Computed values

ruthenium cluster (n = 2) on a bare TiN(111) substrate with an titanium-terminated surface, lowest form found, unreacted with the surface
functional: RPBE
remark: the same calculation in r2SCAN+rVV10 missed its lab check; the slab's magnetism may be an artefact
formation energy per atom with respect to bulk metal: 0.04 eV
cohesive energy per atom of the adsorbed cluster, including its bonding to the surface, vs. free atoms (positive = bound): 5.94 eV

the reaction SiH2CH3* → SiHCH3* + H* on Si-terminated TiSi(210) (axes b < c < a)
functional: rev-vdW-DF2
remark: not checked against measurements
reaction energy relative to isolated adsorbed species, without coadsorbate interactions: 0.13 eV

Si (Fd-3m), recoiling Si atom, bonded to 4 Si, 144-atom cell at 0 K, kicked about 3° off [111], 3° from pointing at a bonded neighbour, on a line that passes 0.1 Å from the Si atom 2.4 Å ahead
functional: r2SCAN molecular dynamics
highest kinetic energy reached by any atom except the primary knock-on atom after a recoil of 6.91 eV: 4.3 eV
highest kinetic energy reached by any atom except the primary knock-on atom after a recoil of 8.29 eV: 5.3 eV
highest kinetic energy reached by any atom except the primary knock-on atom after a recoil of 9.95 eV: 6.6 eV
highest kinetic energy reached by any atom except the primary knock-on atom after a recoil of 11.9 eV: 8.2 eV
highest kinetic energy reached by any atom except the primary knock-on atom after a recoil of 13.1 eV: 9.2 eV
highest kinetic energy reached by any atom except the primary knock-on atom after a recoil of 14.3 eV: 10.2 eV

diamond-cubic Si (Fd-3m) with 3.12% of its atoms replaced by C (1.5×10²¹ cm⁻³), periodic array of neutral dopants, at the undoped r2SCAN lattice
functional: r2SCAN
mean Δa/a0 (free cell): -1.244 %
linear lattice strain per unit dopant concentration: -8.03 Å³

4H-SiC (P6_3mc, #186), boron interstitial (B_i), net spin 0 μB at charge +1 and 1 μB at charge 0, in a metastable form at charge +1
functional: HSE06
remark: one charge is never the lowest (negative U)
mass-weighted structural difference ΔQ = (Σ mi ΔR_i²)^½ between charge states +1 and 0: 1.21 amu^½ Å
peak atomic displacement for the +1/0 charge-state pair: 0.25 Å

monoclinic Ga2O3, oxygen vacancy (V_O), charge +1, spin 1/2, on the O site with 3 Ga at a mean 1.91 Å, about Cs symmetry, nucleus: O with 3 Ga at 1.83 to 1.96 Å, 3.23 Å from the atom with the most spin, mean of 2 alike
functional: HSE06
remark: this charge is never the stable one
isotropic part of the ¹⁷O hyperfine tensor: -12.4 MHz
oxygen-17 anisotropic hyperfine constant b, defined by A∥ = a + 2b: -1.87 MHz
oxygen-17 quadrupole coupling constant (QCC): 4.83 MHz
EFG asymmetry parameter η: 0.45
integrated spin magnetization in the atom's Voronoi volume: 0.022 electrons
net s-electron spin within the atom's projector augmented-wave sphere: 0.001 electrons

hexagonal La2O3, zinc at the lanthanum position (Zn_La)
functional: HSE06
remark: this charge state isn't settled
nearest-neighbor Zn-O distance (charge state +3): 1.96 Å
Zn off-site displacement, q = +3: 0.51 Å
nearest-neighbor Zn-O distance (charge state +2): 1.96 Å
Zn off-site displacement, q = +2: 0.53 Å

Co (Fm-3m, #225), diffusion of interstitial oxygen, ferromagnetic, at the highest saddle for diffusion in three dimensions, O next to 4 Co
functional: RPBE
d_min(O-Co): 1.81 Å
d(O–nearest ideal Co site): 1.45 Å
O hop length: 1.54 Å

bond scission in SiIOH* yielding SiOH* + I* on hexagonal MoSi2(10-11) terminated by Si atoms
functional: harmonic transition-state theory on optB88-vdW//rev-vdW-DF2
remark: the same calculation in rev-vdW-DF2 missed its lab check on barriers; the saddle has no imaginary mode on a rigid slab; the barrier may be too low, as DFT didn't follow the whole path
log10 of the rate constant of the forward reaction in s⁻¹ at 200 °C: 10.0
log10 of the rate constant of the forward reaction in s⁻¹ at 300 °C: 10.7
log10 of the rate constant of the forward reaction in s⁻¹ at 400 °C: 11.1

bixbyite In2O3 (Ia-3), vacancy of In next to a vacancy of O, charge 0, spin 1/2, on the In site with 6 O at a mean 2.19 Å, about C1 symmetry, nucleus: O with 4 In at 2.18 to 2.24 Å, 2.66 Å from the atom with the most spin
functional: PBEsol on HSE06 geometries
remark: this charge is never the stable one
isotropic part of the ¹⁷O hyperfine tensor: -7.25 MHz
oxygen-17 anisotropic hyperfine constant b, defined by A∥ = a + 2b: -17.2 MHz
oxygen-17 quadrupole coupling constant (QCC): -1.15 MHz
integrated spin magnetization in the atom's Voronoi volume: 0.105 electrons

α-quartz SiO2 (P3_221, #154), sulfur at the oxygen position (S_O), charge +1, spin 1/2, about C1 symmetry, nucleus: O with 2 Si at 1.59 to 1.64 Å, 2.9 Å from the atom with the most spin
functional: r2SCAN on HSE06 geometries
remark: in a test radical the isotropic part was over 25% off the all-electron value
isotropic part of the ¹⁷O hyperfine tensor: -2.90 MHz
oxygen-17 anisotropic hyperfine constant b, defined by A∥ = a + 2b: -5.72 MHz

Si0.5Ge0.5(100)-(2×1), with one Cl on each dimer atom, recoil ejection of SiCl from the surface, kick along the outward normal to the group SiCl as a whole, which has 3 Si-Ge bonds to the surface and whose Si lies 2.03 Å below the highest atom, 1.22 nm² cell at 0 K
functional: r2SCAN
remark: Bader's method divides the host's own bonds unreliably
Bader charge on the kicked Si atom before the kick: 1.02 e
avg. Bader charge (bonded Ge neighbors, pre-kick): -0.06 e